Task: estimate the DFT-PBEsol result for SnHfO3 [P21/m, No. 11].
Answer: static relative permittivity 18.4